At the MS0 level, the (0001) surface of Nb3Se4 (P63/m) (5.1 Å film) shows a work function of 4.4 eV.
According to r2SCAN+D3(BJ)+SOC, the (100) surface of HfTi4C5 (I4/m) (10.3 Å film) has a work function of 4.2 eV.
At the optB88-vdW level, the (100) surface of Y2Rh2Zn (Immm) (10.2 Å film) shows a work function of 3.1 eV.
According to DFT (PBEsol), the (11-20) face of rhombohedral Sc2SiS (R-3m) (9.2 Å thick) has a work function of 3.9 eV.
According to HSE06 hybrid DFT, a slab model of the (0001) surface of BaMo3Te3 (about 11 Å thick, with strontium in place of the outermost barium) has a work function of 3.4 eV.
At the HSE06 hybrid DFT level, a slab model of the (110) surface of BaSr2Zn (thickness ≈ 8 Å, indices referred to the ordered cell, Ca substituted for the outermost Ba) shows a work function of 2.6 eV.
According to DFT (PBEsol), the (10-10) surface of Ta2PdAl3 (P63/mmc) (4.5 Å film) has a work function of 4.3 eV.
According to WC, the (311) surface of Au3Cu (Pm-3m) (6.0 Å film) has a work function of 4.8 eV.
According to r2SCAN meta-GGA, the (100) surface of Ca2Al3 (Fdd2) (10.1 Å film) has a work function of 3.1 eV.
At the r2SCAN+D3(BJ)-ATM level, the (110) face of tetragonal Zr2TiCu (P4/mmm) (8.7 Å thick) shows a work function of 4.0 eV.
At the HSEsol level, the (100) face of tetragonal NiIn3 (P4_2/mnm) (10.1 Å thick) shows a work function of 4.2 eV.
At the HSE06+D3(BJ) level, a sheet of Nb2TiSe6 (C2/m) (2 layers) shows a work function of 5.2 eV.
At the r2SCAN meta-GGA level, the (11-20) face of rhombohedral MnFeNi2 (R3m) (6.1 Å thick) (remark: doubtful) shows a work function of 4.0 eV.
At the r2SCAN meta-GGA level, the (11-20) surface of Y3C2 (R-3m) (3.6 Å film) shows a work function of 2.0 eV.
According to rev-vdW-DF2, the (110) face of tetragonal Y4AgZn (P4/mmm) (12.5 Å thick) has a work function of 3.3 eV.
At the DFT (PBEsol) level, the (001) face of tetragonal Pt2Ni (I4_1/amd) (22.8 Å thick) shows a work function of 5.5 eV.